First-principles data

G₀W₀@r2SCAN gives chalcopyrite lithium indium ditelluride a hole complexity factor (G0W0) of 0.9, a minimum directional hole effective mass (G₀W₀) of 0.55 m₀, a maximum directional hole effective mass (G₀W₀) of 0.66 m₀, an assured hole complexity factor (G0W0) of 0.9 and an assured G0W0 hole DOS effective mass of 0.59 m₀.
G₀W₀@r2SCAN gives Ca1 Mg2 P2 in #164 a hole complexity factor (G0W0) of 1.5, a minimum directional hole effective mass (G₀W₀) of 0.24 m₀, a maximum directional hole effective mass (G₀W₀) of 1.27 m₀, an assured hole complexity factor (G0W0) of 1.5 and an assured G0W0 hole DOS effective mass of 0.68 m₀.
G₀W₀@r2SCAN gives In2 P2 Ra1 in #194 a hole complexity factor (G0W0) of 2.0, a minimum directional hole effective mass (G₀W₀) of 0.06 m₀, a maximum directional hole effective mass (G₀W₀) of 0.46 m₀, an assured hole complexity factor (G0W0) of 2.0 and an assured G0W0 hole DOS effective mass of 0.21 m₀.
G₀W₀@r2SCAN predicts that Ca3Bi2Te6 in R-3m has a hole complexity factor (G0W0) of 0.9, a minimum directional hole effective mass (G₀W₀) of 1.14 m₀, a maximum directional hole effective mass (G₀W₀) of 7.82 m₀, an assured hole complexity factor (G0W0) of 0.9 and an assured G0W0 hole DOS effective mass of 1.46 m₀.
G₀W₀@r2SCAN gives Al1 Ca1 O5 Ta1 in #15 a hole complexity factor (G0W0) of 2.7, a minimum directional hole effective mass (G₀W₀) of 1.82 m₀, a maximum directional hole effective mass (G₀W₀) of 11.51 m₀, an assured hole complexity factor (G0W0) of 2.7 and an assured G0W0 hole DOS effective mass of 4.83 m₀.
G₀W₀@r2SCAN predicts that Hf3 O8 Sn1 in #3 has a hole complexity factor (G0W0) of 2.6, a minimum directional hole effective mass (G₀W₀) of 1.93 m₀, a maximum directional hole effective mass (G₀W₀) of 5.10 m₀, an assured hole complexity factor (G0W0) of 1.9 and an assured G0W0 hole DOS effective mass of 4.28 m₀.
G₀W₀@r2SCAN gives cubic perovskite lanthanum gallium oxide a hole complexity factor (G0W0) of 2.3, an assured hole complexity factor (G0W0) of 2.1 and an assured G0W0 hole DOS effective mass of 2.14 m₀.
G₀W₀@r2SCAN predicts that zinc blende GeSi has a hole complexity factor (G0W0) of 2.3, a minimum directional hole effective mass (G₀W₀) of 0.32 m₀, a maximum directional hole effective mass (G₀W₀) of 0.32 m₀, an assured hole complexity factor (G0W0) of 2.3 and an assured G0W0 hole DOS effective mass of 0.56 m₀.
G₀W₀@r2SCAN predicts that Al2 Ge1 Se1 in #115 has a hole complexity factor (G0W0) of 1.8, a minimum directional hole effective mass (G₀W₀) of 0.36 m₀, a maximum directional hole effective mass (G₀W₀) of 0.99 m₀, an assured hole complexity factor (G0W0) of 1.3 and an assured G0W0 hole DOS effective mass of 0.58 m₀.